First-principles data

[r2SCAN + spin-orbit coupling] tetragonal BiCa4SbS (I4mm, no. 107), conduction electrons (remark: The undoped crystal's own electrons and holes change the coefficient by 10 μV/K or more up to 10¹⁸ per cm³ at 900 K, and the second set's often at heavier doping and lower temperature too. Those values hang on the gap, and on giving electrons and holes the same relaxation time. r2SCAN usually makes a gap too narrow. HSE06 gives these bands a gap of 1.03 eV): Seebeck coefficient at 600 K and a carrier concentration of 1e+18 cm⁻³ = -546 uV/K, Seebeck coefficient at 600 K and a carrier concentration of 1e+19 cm⁻³ = -354 uV/K, Seebeck coefficient at 600 K and a carrier concentration of 1e+20 cm⁻³ = -193 uV/K, Seebeck coefficient at 600 K and a carrier concentration of 1e+21 cm⁻³ = -74 uV/K
[r2SCAN + spin-orbit coupling] pyrite-type NiAs2, holes in the valence band (remark: The undoped crystal's own electrons and holes change the coefficient by 10 μV/K or more up to 10²¹ per cm³ at 300 K, up to 10²¹ at 600 K and up to 10²¹ at 900 K, and the second set's often at heavier doping and lower temperature too. Those values hang on the overlap, and on giving electrons and holes the same relaxation time. r2SCAN can close a real gap. HSE06 gives these bands no gap): Seebeck coefficient at 600 K and a carrier concentration of 1e+18 cm⁻³ = 40 uV/K, Seebeck coefficient at 600 K and a carrier concentration of 1e+19 cm⁻³ = 41 uV/K, Seebeck coefficient at 600 K and a carrier concentration of 1e+20 cm⁻³ = 42 uV/K, Seebeck coefficient at 600 K and a carrier concentration of 1e+21 cm⁻³ = 48 uV/K
[r2SCAN + spin-orbit coupling] monoclinic TaZrBa2S6 (P21/c, no. 14), holes in the valence band (remark: The undoped crystal's own electrons and holes change the coefficient by 10 μV/K or more up to 10²¹ per cm³ at 300 K, up to 10²¹ at 600 K and up to 10²¹ at 900 K, and the second set's often at heavier doping and lower temperature too. Those values, of which some even have their sign reversed, hang on the overlap, and on giving electrons and holes the same relaxation time. r2SCAN can close a real gap. HSE06 gives these bands no gap): Seebeck coefficient at 600 K and a carrier concentration of 1e+18 cm⁻³ = -20 uV/K, Seebeck coefficient at 600 K and a carrier concentration of 1e+19 cm⁻³ = -20 uV/K, Seebeck coefficient at 600 K and a carrier concentration of 1e+20 cm⁻³ = -21 uV/K, Seebeck coefficient at 600 K and a carrier concentration of 1e+21 cm⁻³ = -26 uV/K
[r2SCAN + spin-orbit coupling] Ba4InSbO8 (Cmmm), electrons: Seebeck coefficient at 600 K and a carrier concentration of 1e+18 cm⁻³ = -472 uV/K, Seebeck coefficient at 600 K and a carrier concentration of 1e+19 cm⁻³ = -277 uV/K, Seebeck coefficient at 600 K and a carrier concentration of 1e+20 cm⁻³ = -110 uV/K
[HSE06 + spin-orbit coupling] InGaS2 (I4/mcm), electrons: Seebeck coefficient at 600 K and a carrier concentration of 1e+18 cm⁻³ = -25 uV/K, Seebeck coefficient at 600 K and a carrier concentration of 1e+19 cm⁻³ = -63 uV/K, Seebeck coefficient at 600 K and a carrier concentration of 1e+20 cm⁻³ = -61 uV/K
[r2SCAN + spin-orbit coupling] monoclinic UCdSr2O6 (P21/c, no. 14), conduction electrons (remark: The undoped crystal's own electrons and holes change the coefficient by 10 μV/K or more up to 10¹⁸ per cm³ at 900 K, and the second set's often at heavier doping and lower temperature too. Those values hang on the gap, and on giving electrons and holes the same relaxation time. r2SCAN usually makes a gap too narrow. HSE06 gives these bands a gap of 3.47 eV; The electrons are so heavy that they may hop rather than move in bands, which the calculation assumes): Seebeck coefficient at 600 K and a carrier concentration of 1e+18 cm⁻³ = -813 uV/K, Seebeck coefficient at 600 K and a carrier concentration of 1e+19 cm⁻³ = -614 uV/K, Seebeck coefficient at 600 K and a carrier concentration of 1e+20 cm⁻³ = -415 uV/K, Seebeck coefficient at 600 K and a carrier concentration of 1e+21 cm⁻³ = -211 uV/K
[HSE06 + spin-orbit coupling] zinc-blende AlP, conduction electrons: Seebeck coefficient at 600 K and a carrier concentration of 1e+18 cm⁻³ = -546 uV/K, Seebeck coefficient at 600 K and a carrier concentration of 1e+19 cm⁻³ = -350 uV/K, Seebeck coefficient at 600 K and a carrier concentration of 1e+20 cm⁻³ = -166 uV/K, Seebeck coefficient at 600 K and a carrier concentration of 1e+21 cm⁻³ = -54 uV/K
[HSE06 + spin-orbit coupling] pyrochlore La2Ti2O7 (Fd-3m), holes: Seebeck coefficient at 600 K and a carrier concentration of 1e+18 cm⁻³ = 756 uV/K, Seebeck coefficient at 600 K and a carrier concentration of 1e+19 cm⁻³ = 558 uV/K, Seebeck coefficient at 600 K and a carrier concentration of 1e+20 cm⁻³ = 363 uV/K, Seebeck coefficient at 600 K and a carrier concentration of 1e+21 cm⁻³ = 181 uV/K